First-principles data

PBEsol run on Bi₃AsSe₂ [C2/c], (010)-oriented surface, film 6.9 angstroms in thickness finished: work function = 4.3 eV
MS1 run on ZrBa₆S₈ [Fm3̄m] finished: calculated widest gap near the Fermi level = 2.737 eV, calculated gap between filled and empty levels = 2.737 eV
optB88-vdW run on Ru₆Mo [C2/m], (001)-oriented surface, film 11.9 angstroms in thickness finished: work function = 4.6 eV
EAM (force field) run on AlTi [R3̄m], (0001)-oriented surface, film 9.1 angstroms in thickness finished: surface energy = 0.8 J/m²
r²SCAN run on FeTi₃S₆ [P3̄1c], neutral Fe_Ti center (site 2 of 2), supercell of 40 atoms finished: mean outward shift of the defect site's first shell of neighbours = 0.012 Å, largest shift of a host atom = 0.166 Å
r²SCAN run on LiAcSbH [P3m1], neutral H vacancy, 32-atom cell, from the pure elements finished: formation energy = 1.0 eV
PET-OMat-S (machine-learned potential) run on SnIrHf [F4̄3m], (110)-oriented surface, film 4.5 angstroms in thickness finished: surface energy = 1.3 J/m²
r²SCAN run on TaGaOCl4 [C2], sheet, 1 layer finished: mean electron effective mass = 0.79 electron masses
sX-LDA run on Al₃PdZr₃Ge₂ [P31m], Zn_Ge center, 1 out of 6 finished: density of states within about 0.4 eV of the Fermi level = 0.550 states/eV per atom
r2SCAN+D4 run on Li₂Ba₂SbBi [P6̄m2], (112̄0)-oriented surface, film 9.8 angstroms in thickness finished: ionization potential = 3.3 eV
PBEsol run on Co2NiAg [I4/mmm] finished: calculated band gap = 0.0 eV
vdW-DF3-opt2 run on Ge₇Si₄C [Cm], neutral Si_Ge center (site 5 of 7), supercell of 36 atoms finished: density of states within about 0.4 eV of the Fermi level = 0.082 states/eV per atom
AM05 run on CuNiCo₄ [P6̄], Pd_Cu center, 1 out of 6 finished: density of states within about 0.4 eV of the Fermi level = 1.047 states/eV per atom, spin polarisation near the Fermi level = -67.48 %, largest spin moment on one atom = 1.658 μB
vdW-DF3-opt2 run on Pt₂Ru₅ [Immm], (010)-oriented surface, film 9.5 angstroms in thickness (remark: doubtful: it includes the strain energy of another functional's geometry) finished: surface energy = 3.1 J/m²
r2SCAN+SOC run on CsCl-type AgLa, (110)-oriented surface, film 15.9 angstroms in thickness finished: surface energy = 0.8 J/m²
r2SCAN+rVV10 run on Al₉Ni₂ [P2₁/c], neutral V_Ni center, 44-atom simulation cell, Al-rich chemical potentials finished: formation energy = 0.7 eV
r2SCAN+SOC run on LaPdSn2 [Cmcm], (001) surface, 4.6 Å film (remark: doubtful: it includes the strain energy of another functional's geometry) finished: surface energy = 0.9 J/m²
HSE06 run on Pd₄CaP₂ [P4₂/mnm], (001)-oriented surface, film 9.2 angstroms in thickness finished: calculated band gap = 0.0 eV
HSE06 run on InGaAl4P6 [P3m1], neutral Al vacancy (site 2 of 4), 36-atom cell finished: calculated widest gap near the Fermi level = 0.982 eV, calculated gap between filled and empty levels = 0.093 eV, net spin moment of the cell = 3 μB, largest spin moment on one atom = 0.408 μB
r²SCAN run on RhNi4Al5 [P4/mmm], (110) surface, 8.2 Å film finished: calculated band gap = 0.0 eV
r2SCAN+rVV10 run on LiZn2AlO4 [I-42m] finished: calculated widest gap near the Fermi level = 3.047 eV, calculated gap between filled and empty levels = 3.047 eV
HSE06 run on ZnAuYLa [P4mm], neutral Auᵢ center, supercell size: 32 atoms, reference: pure elements (remark: doubtful: it includes the strain energy of another functional's geometry) finished: formation energy = 0.6 eV
LDA run on HgCd₂MgSe₄ [I4̄2m], Ga_Hg center, 1 out of 5 finished: calculated widest gap near the Fermi level = 0.403 eV, calculated gap between filled and empty levels = 0.000 eV
PBEsol+DMFT run on NiAuSb [F4̄3m], neutral V_Au center, supercell of 24 atoms finished: largest lasting moment of a d shell in the paramagnet = 0.087 μB, largest instantaneous moment of a d shell = 0.970 μB